Calculated properties

The (100) surface plane of Bi2Se2Te [No. 71] (12.7 Å thick film) was studied in HSE06, where its electron affinity equals 4.15 eV.